Calculated properties

crystal  space group  case  method  remark  result
MoHfN  Pmn2_1  -  PET-OMAD-S (machine-learned potential)  -  enthalpy of formation -0.99 eV per atom
FeOCl-type TiNBr  -  uniaxially strained by -4.5% along [001], zero transverse strain  HSE06  -  calculated band gap 1.57 eV
Sr2TiSnO6  P4/mmm  P4/mmm order with 33% unlike pairs  rev-vdW-DF2  doubtful: it includes the strain energy of another functional's geometry  energy per atom referenced to the Fm-3m atomic arrangement 14.76 meV atom⁻¹
CrW2HfN2  P4mm  -  SevenNet-0 (machine-learned potential)  -  enthalpy of formation -0.70 eV per atom